{"formula": "(0001) β-Si3N4 surface", "sg": "P63/m", "case": "7.3 Å film", "xc": "r²SCAN+D4", "remark": "doubtful: it includes the strain energy of another functional's geometry", "surface energy [J/m2]": 3.22, "observed": "Si3N4 (phase not stated): mean surface energy = 1.8 J/m² (clean powder surface)"}